Computed values

- Ir1 Sb1 Ti6 (#200): r²SCAN intraband plasma frequency 2.31 eV, Fermi velocity vF (rms) 1.65 ×10⁵ m/s, figure of merit ρ0λ 16.9 ×10⁻¹⁶ Ω m²
- Fe1 Mn2 V1 (#216): r²SCAN intraband plasma frequency 5.09 eV, Fermi velocity vF (rms) 3.74 ×10⁵ m/s, figure of merit ρ0λ 8.10 ×10⁻¹⁶ Ω m², spin polarization of the current 40 %
- B4 Ca2 Ir4 Rh1 (#69): r²SCAN intraband plasma frequency 3.36 eV, Fermi velocity vF (rms) 3.89 ×10⁵ m/s, figure of merit ρ0λ 19.5 ×10⁻¹⁶ Ω m², plasma frequency along the direction where it is lowest 3.03 eV, maximum plasma frequency 3.68 eV, ρλ product along the best axis 17.2 ×10⁻¹⁶ Ω m²
- CaNbO3 (Pnma): r²SCAN intraband plasma frequency 4.05 eV, Fermi velocity vF (rms) 4.89 ×10⁵ m/s, figure of merit ρ0λ 14.9 ×10⁻¹⁶ Ω m², plasma frequency along the direction where it is lowest 3.86 eV, maximum plasma frequency 4.22 eV, ρλ product along the best axis 13.6 ×10⁻¹⁶ Ω m²
- Ba2 Ge3 Zn1 (#194): r²SCAN intraband plasma frequency 1.14 eV, Fermi velocity vF (rms) 3.02 ×10⁵ m/s, figure of merit ρ0λ 129 ×10⁻¹⁶ Ω m², plasma frequency along the direction where it is lowest 0.72 eV, maximum plasma frequency 1.31 eV, ρλ product along the best axis 100 ×10⁻¹⁶ Ω m²
- In2 Mg1 Ni2 (#164): r²SCAN intraband plasma frequency 5.65 eV, Fermi velocity vF (rms) 7.08 ×10⁵ m/s, figure of merit ρ0λ 11.0 ×10⁻¹⁶ Ω m², plasma frequency along the direction where it is lowest 5.62 eV, maximum plasma frequency 5.72 eV, ρλ product along the best axis 11.0 ×10⁻¹⁶ Ω m²
- In3Sn (P4/mmm): r²SCAN intraband plasma frequency 9.73 eV, Fermi velocity vF (rms) 14.6 ×10⁵ m/s, figure of merit ρ0λ 7.86 ×10⁻¹⁶ Ω m², plasma frequency along the direction where it is lowest 9.55 eV, maximum plasma frequency 9.81 eV, ρλ product along the best axis 7.69 ×10⁻¹⁶ Ω m²
- VMnRh6 (P4/mmm): r²SCAN intraband plasma frequency 4.43 eV, Fermi velocity vF (rms) 3.45 ×10⁵ m/s, figure of merit ρ0λ 9.85 ×10⁻¹⁶ Ω m², plasma frequency along the direction where it is lowest 3.47 eV, maximum plasma frequency 4.84 eV, ρλ product along the best axis 8.32 ×10⁻¹⁶ Ω m²
- Hf2NiGeSi (C2/m): r²SCAN intraband plasma frequency 2.88 eV, Fermi velocity vF (rms) 2.93 ×10⁵ m/s, figure of merit ρ0λ 21.2 ×10⁻¹⁶ Ω m², plasma frequency along the direction where it is lowest 2.73 eV, maximum plasma frequency 3.11 eV, ρλ product along the best axis 19.4 ×10⁻¹⁶ Ω m²
- Al2 Hf1 Mg1 Pt2 (#164): r²SCAN intraband plasma frequency 5.37 eV, Fermi velocity vF (rms) 6.68 ×10⁵ m/s, figure of merit ρ0λ 12.0 ×10⁻¹⁶ Ω m², plasma frequency along the direction where it is lowest 5.20 eV, maximum plasma frequency 5.69 eV, ρλ product along the best axis 10.3 ×10⁻¹⁶ Ω m²
- Ca1 O6 Pt1 Sr2 (#14): r²SCAN intraband plasma frequency 1.27 eV, Fermi velocity vF (rms) 1.51 ×10⁵ m/s, figure of merit ρ0λ 50.3 ×10⁻¹⁶ Ω m², plasma frequency along the direction where it is lowest 1.23 eV, maximum plasma frequency 1.29 eV, ρλ product along the best axis 49.1 ×10⁻¹⁶ Ω m²
- Co6 Ti5 Zn1 (#71): r²SCAN intraband plasma frequency 2.77 eV, Fermi velocity vF (rms) 3.42 ×10⁵ m/s, figure of merit ρ0λ 23.8 ×10⁻¹⁶ Ω m², plasma frequency along the direction where it is lowest 2.41 eV, maximum plasma frequency 3.03 eV, ρλ product along the best axis 19.8 ×10⁻¹⁶ Ω m²
- Ga4 In9 Mg11 (#65): r²SCAN intraband plasma frequency 6.27 eV, Fermi velocity vF (rms) 9.96 ×10⁵ m/s, figure of merit ρ0λ 13.5 ×10⁻¹⁶ Ω m², plasma frequency along the direction where it is lowest 5.45 eV, maximum plasma frequency 7.17 eV, ρλ product along the best axis 10.7 ×10⁻¹⁶ Ω m²
- MnCo (Pm-3m): r²SCAN intraband plasma frequency 5.40 eV, Fermi velocity vF (rms) 4.15 ×10⁵ m/s, figure of merit ρ0λ 7.59 ×10⁻¹⁶ Ω m², spin polarization of the current 84 %
- FeCo2 (I4/mmm): r²SCAN intraband plasma frequency 7.16 eV, Fermi velocity vF (rms) 5.98 ×10⁵ m/s, figure of merit ρ0λ 7.47 ×10⁻¹⁶ Ω m², plasma frequency along the direction where it is lowest 6.97 eV, maximum plasma frequency 7.25 eV, ρλ product along the best axis 6.87 ×10⁻¹⁶ Ω m²
- Hf1 Ir1 Rh1 Sn1 (#119): r²SCAN intraband plasma frequency 2.14 eV, Fermi velocity vF (rms) 4.43 ×10⁵ m/s, figure of merit ρ0λ 52.7 ×10⁻¹⁶ Ω m², plasma frequency along the direction where it is lowest 1.51 eV, maximum plasma frequency 3.02 eV, ρλ product along the best axis 31.9 ×10⁻¹⁶ Ω m²
- MgAgInGa (R3m): r²SCAN intraband plasma frequency 6.18 eV, Fermi velocity vF (rms) 10.7 ×10⁵ m/s, figure of merit ρ0λ 14.5 ×10⁻¹⁶ Ω m², plasma frequency along the direction where it is lowest 5.12 eV, maximum plasma frequency 6.65 eV, ρλ product along the best axis 12.8 ×10⁻¹⁶ Ω m²
- Ce1 Pd1 Zn1 (#189): r²SCAN intraband plasma frequency 2.55 eV, Fermi velocity vF (rms) 2.29 ×10⁵ m/s, figure of merit ρ0λ 19.8 ×10⁻¹⁶ Ω m², plasma frequency along the direction where it is lowest 2.12 eV, maximum plasma frequency 3.24 eV, ρλ product along the best axis 12.0 ×10⁻¹⁶ Ω m²
- V2Ru3Si2 (R3m): r²SCAN intraband plasma frequency 0.31 eV, Fermi velocity vF (rms) 1.62 ×10⁵ m/s, figure of merit ρ0λ 878 ×10⁻¹⁶ Ω m², plasma frequency along the direction where it is lowest 0.28 eV, maximum plasma frequency 0.33 eV, ρλ product along the best axis 774 ×10⁻¹⁶ Ω m²
- La1 Mg7 Ni5 (#44): r²SCAN intraband plasma frequency 2.92 eV, Fermi velocity vF (rms) 3.40 ×10⁵ m/s, figure of merit ρ0λ 21.0 ×10⁻¹⁶ Ω m², plasma frequency along the direction where it is lowest 2.12 eV, maximum plasma frequency 3.59 eV, ρλ product along the best axis 14.5 ×10⁻¹⁶ Ω m²
- Ag1 Al2 Mg3 Y3 (#189): r²SCAN intraband plasma frequency 3.03 eV, Fermi velocity vF (rms) 4.52 ×10⁵ m/s, figure of merit ρ0λ 26.2 ×10⁻¹⁶ Ω m², plasma frequency along the direction where it is lowest 1.88 eV, maximum plasma frequency 4.52 eV, ρλ product along the best axis 11.5 ×10⁻¹⁶ Ω m²
- In1 Sb4 Te7 (#164): r²SCAN+rVV10 intraband plasma frequency 1.44 eV, Fermi velocity vF (rms) 3.14 ×10⁵ m/s, figure of merit ρ0λ 78.2 ×10⁻¹⁶ Ω m², plasma frequency along the direction where it is lowest 0.87 eV, maximum plasma frequency 1.66 eV, ρλ product along the best axis 61.0 ×10⁻¹⁶ Ω m²
- YPt2CuAl (I-4m2): r²SCAN intraband plasma frequency 5.16 eV, Fermi velocity vF (rms) 6.77 ×10⁵ m/s, figure of merit ρ0λ 13.0 ×10⁻¹⁶ Ω m², plasma frequency along the direction where it is lowest 4.96 eV, maximum plasma frequency 5.26 eV, ρλ product along the best axis 12.3 ×10⁻¹⁶ Ω m²
- MgCuAl3 (Pnma): r²SCAN intraband plasma frequency 5.33 eV, Fermi velocity vF (rms) 8.66 ×10⁵ m/s, figure of merit ρ0λ 15.8 ×10⁻¹⁶ Ω m², plasma frequency along the direction where it is lowest 4.21 eV, maximum plasma frequency 6.87 eV, ρλ product along the best axis 9.79 ×10⁻¹⁶ Ω m²